| crystal | space group | theory | remark | result |
|---|---|---|---|---|
| H in a dilute Rh–Pd alloy (2 ppm Pd) subjected to +0.2 GPa at 150 °C | - | PBE with harmonic transition-state theory and trapping | positive pressure is hydrostatic tension | log10 of the apparent diffusion coefficient in m²/s -12.07; log₁₀ of the permeability Φ in mol/(m·s·Pa^0.5) -15.00 |
| InAuCl6 (111) surface | C2 | r2SCAN+rVV10 | - | specific surface energy 0.18 J/m² |
| Au deposited at 330 K and 0.1 ML/s on Pd(100) under −2% strain | - | PBE | - | diffusion barrier on the terrace 0.553 eV; barrier for diffusion down a step 0.483 eV |
| C-Si defect in Al24Ga12N36 | - | HSE06 with charge correction, and PBE+U band edges corrected to HSE06 | - | energy of the defect level above the VB edge 0.7572 eV |